Computed values

Ca2YMoO6 [P2_1/c] by r2SCAN+U → cell volume per atom 12.9 Å³ per atom
LuMnCo4 [F-43m] by r²SCAN → net magnetization 1.68 Bohr magnetons per atom